Simulation summary

adsorbate-free Ru(0001), O atom (bonded to C and Si) of intact adsorbed Si(OEt)4, coverage 0.99 per nm² by PBEsol ΔSCF on r2SCAN+rVV10 geometries (remark: not checked against measurements; the hole is probably overscreened in this small cell; a charge-transfer final state, so the main line may lie higher) → core-level O 1s binding-energy shift (relative to O bonded to C and Si in gaseous Si(OEt)4, after adding the adsorbate-free surface's work function) 1.11 eV